Calculated properties

Formula  Space group  System  Functional  Remark  Substitution energy E$_{sub}$ [eV]
ordered SrPd$_2$P$_{0.5}$Sb$_{1.5}$  P$\bar{4}$m2  S$_{P}$ defect, 1 in 4  HSE06 hybrid DFT  -  -0.29
1T-niobium disulfide  -  Ge$_{Nb}$ defect, 1 in 9  r²SCAN+D3(BJ)  -  2.79
MgLaRhSi2  I-4m2  Zn substituting for Si, 1 in 10  DFT (PBEsol)  -  1.34
Nb$_2$Cr$_3$Fe  R$\bar{3}$m  Mo$_{Nb}$ defect, 1 in 8  vdW-DF-cx  doubtful: it includes the strain energy of another functional's geometry  0.37
Ba$_2$ZnAl$_2$  C2/m  Hg$_{Zn}$ defect, 1 in 7  r²SCAN+SOC  doubtful: it includes the strain energy of another functional's geometry  -0.49
Y2GaTe  C2/c  Al substituting for Ga, 1 in 10  DFT (PBEsol)  -  0.50
K$_6$CuSi$_2$O$_8$  P$\bar{1}$  P$_{O}$ defect (site 4 of 4), 1 in 16  r²SCAN+D4  doubtful: it includes the strain energy of another functional's geometry  5.65
AlB$_4$P$_3$As$_2$  R3m  Sb$_{P}$ defect (site 1 of 3), 1 in 12  SG4  -  1.66